{"compound": "orthorhombic HfO2 (hafnium oxide)", "space_group": "Pca2_1, orthorhombic", "system": "Sr_Hf, charge -1, spin 1/2, about C1 symmetry, nucleus: Sr with 8 O at 2.32 to 3.04 Å, part of the defect, 2.33 Å from the atom with the most spin", "method": "DD-PBE0 on HSE06 geometries", "remark": "this charge is never the stable one; the electron may be partly the host's own", "quadrupole coupling eQVzz/h of ⁸⁷Sr [MHz]": -57.2, "net spin on the atom (in its Voronoi cell) [electrons]": 0.022}